crystal & symmetry & theory & E(VB) − E(VB−1) [eV] \\
\hline
YVO4 & I41/amd & r2SCAN meta-GGA & 0.08 \\
AlInHgTe4 & I-4 & r2SCAN+rVV10 & 0.00 \\